Calculations on ordered InP₀.₄As₀.₄Sb₀.₂ in R3m with hybrid DFT (HSE06) yield a volume of 28.6 Å³/atom. Calculations on ordered Cd₀.₅Hg₀.₂₅Zn₀.₂₅Te in P3m1 with DFT (r2SCAN) yield a volume of 33.6 Å³/atom.